Computed values

ordered Sc0.25In0.5Al0.25N [Amm2]
functional: PBEsol
remark: without LO-TO splitting
highest Γ-point phonon frequency: 642 cm-1

Co2 Hf1 Si2 [I4/mmm], ε_biax = +0.75% in the (100) plane
functional: HSE06
mean density of states in a window of roughly ±0.2 eV centred on EF: 0.287 states/eV per atom
ΔE vs. the undeformed cell: 1.687 meV/atom
mean in-plane stress (negative in compression): 2.861 GPa

Pd2Al [C2/m]
functional: HSE06
remark: without LO-TO splitting
highest Γ-point phonon frequency: 383 cm-1

Ga1 Mg1 Pd2 [P63/mmc]
functional: mBEEF
mean density of states in a window of roughly ±0.2 eV centred on EF: 0.410 states/eV per atom

ordered Ge0.5Si0.5S2 [I-4]
functional: PBEsol on HSE06 bands + spin-orbit coupling
spherically averaged electron mobility μn (300 K): 24.73 cm² V⁻¹ s⁻¹
300 K electron mobility parallel to the basal plane: 18.77 cm² V⁻¹ s⁻¹
electron mobility (∥ c, 300 K): 36.64 cm² V⁻¹ s⁻¹
μp at 300 K (isotropic average): 12.11 cm² V⁻¹ s⁻¹
basal-plane hole mobility at 300 K: 12.47 cm² V⁻¹ s⁻¹
hole mobility along the c axis at 300 K: 11.38 cm² V⁻¹ s⁻¹

H4 Pt1 Sr1 [Immm], at the lattice parameters of CaPtH4
functional: HSE06
calculated lowest direct band-gap energy E_dir: 2.648 eV

Br1 Cl2 Sc1 [P1]
functional: r²SCAN+D3(BJ)
heat of formation: -2.4 eV per atom

ordered In0.2Al0.8Sb [I-4]
functional: r2SCAN
volume per atom: 30 Å3/atom